DFT results

CsBaSb [P4/nmm] by HSE → calculated band gap 1.68 eV